DFT results

At the DD-r²SCAN level, the Sc_Ga–Vac_N complex in wurtzite GaN (P6₃mc) (μ_tot(q = +2) = 1 μB, μ_tot(q = +1) = 0 μB) (remark: such values missed their lab check) shows an emission width at 0 K (electron capture at charge +2) of 0.41 eV.

According to rev-vdW-DF2//r²SCAN+rVV10, a neutral O atom on N's site in clean GaN(10-10), strained by +3.0% in its plane (1.40 nm² cell) (remark: r2SCAN+rVV10 missed its lab check; includes a rearrangement of the surface; may include the trapping of the dopant's carrier) has a segregation energy from the sixth atomic layer to the fourth atomic layer (negative if favourable) of 0.06 eV.